{"formula": "NbRh", "case": "(101) film, about 11 Å thick, with V for the outermost Nb", "xc": "r2SCAN", "magnetic moment [μ_B/atom]": 0.40}
{"formula": "Fe2Co3", "case": "(0001) film, about 10 Å thick ({111} on the underlying cubic axes), with Ru for the outermost Fe", "xc": "LDA", "magnetic moment [μ_B/atom]": 0.52}
{"formula": "FePt2Ni8 (100) surface", "sg": "C2/m", "case": "d_slab = 12.3 Å", "xc": "HSE06", "remark": "doubtful: the cells may be in different spin or electronic states, so their differences needn't come from the stated change", "magnetic moment [μ_B/atom]": 1.02}
{"formula": "Fe3NiB2", "sg": "Fmm2", "xc": "optB86b-vdW", "magnetic moment [μ_B/atom]": 0.97}